Computed values

Crystal; Symmetry; Case; experiment; Theory; Remark; Result
InGaAlN3; P3m1, No. 156; (11-20) biaxial strain, ε∥ = -3%, ε⊥ = 0; -; PET-OMat-S (machine-learned potential); -; "ΔE vs. the undeformed cell 29.50 meV per atom; mean in-plane stress σ∥ (positive = tensile) -13.08 GPa"
ZnGa2Se4; P-42m, No. 111; -; ZnGa2Se4 (defect chalcopyrite (uncertain)): density = 5.21 g/cm³; HSE06; -; "a-axis lattice constant 5.474 Å; c lattice constant 5.668 Å; density ρ 5.091 g/cm3; ⟨dNN⟩ 2.438 Å"
Li3YAs2; P-3m1, No. 164; -; -; WC; doubtful: the gap is so narrow that the bands may be crossed or inverted; computed electronic band gap 0.03 eV
Gd2Cu2GeSn; P-6m2, No. 187; -; -; r2SCAN; -; "average DOS within approximately ±0.2 eV of the Fermi level 0.287 states/eV per atom; spin polarisation in the vicinity of the Fermi level 57.92 %; Hill-averaged shear modulus GH 49.57 GPa; VRH Young's modulus 124.2 GPa; elastic constant C11 179.5 GPa; elastic constant C12 61.27 GPa"
Ta2Nb2Mn; Fmmm, No. 69; -; -; r2SCAN; -; "a-axis lattice constant 4.482 Å; b 4.487 Å; c lattice constant 16.33 Å; density ρ 12.19 g/cm3; ⟨dNN⟩ 2.730 Å; mean interatomic distance between manganese and its 8 nearest neighbouring atoms 2.692 Å"
ScZr3O; Pm-3m; -; -; LDA; -; wavenumber of the lowest-lying optical phonon at the Brillouin zone centre (negative if imaginary) 164.4 cm^-1
WC-type MoN; P-6m2; +0.75% shear strain between [1-100] and [11-20]; -; r2SCAN; -; "average DOS within approximately ±0.2 eV of the Fermi level 0.533 states/eV per atom; Fermi-surface average of vF 6.451 10⁵ m/s; ΔE vs. the undeformed cell 0.408 meV per atom; shear stress 1.741 GPa"
SrBaSeTe; R3m, No. 160; -; -; PBEsol; -; wavenumber of the lowest-lying optical phonon at the Brillouin zone centre (negative if imaginary) 81.13 cm^-1
Co7Ag; Fm-3m; on the lattice of Co7Cu; -; r2SCAN; without LO-TO splitting; highest Γ-point phonon frequency 349 cm^-1
La2PdCuGe2; P-6m2, No. 187; -; -; SOGGA; -; ΔHf -0.80 eV atom⁻¹
BaSrAuSb; F-43m, No. 216; -; -; PBEsol; -; bulk modulus B 40 GPa
NaIn2BiI6; R3, No. 146; -; -; r2SCAN; doubtful; electron effective mass m* 0.79 m₀